DFT results

crystal	symmetry	case	theory	result
ω-tungsten diboride	-	-	r2SCAN	D(E) averaged from about 0.4 eV below to about 0.4 eV above E_F 0.258 states/eV per atom
monoclinic MoSi₆TaW	Cm, monoclinic	neutral antisite tungsten on the silicon sublattice (W_Si) (next to 2 Mo, 5 Si and 3 Ta), supercell size: 27 atoms	PBEsol	D(E) averaged from about 0.4 eV below to about 0.4 eV above E_F 0.250 states/eV per atom
1T-TiSe2	P-3m1	As substituting for Se, 1 in 18	rev-vdW-DF2	D(E) averaged from about 0.4 eV below to about 0.4 eV above E_F 0.352 states/eV per atom
orthorhombic Fe₂KS₃	Cmcm, orthorhombic	neutral interstitial iron (Feᵢ), supercell size: 24 atoms	r²SCAN+rVV10	D(E) averaged from about 0.4 eV below to about 0.4 eV above E_F 0.541 states/eV per atom; spin polarisation near the Fermi level 15.05 %; total magnetization of the cell 21.39 μ_B; maximum site-projected spin moment 2.453 μ_B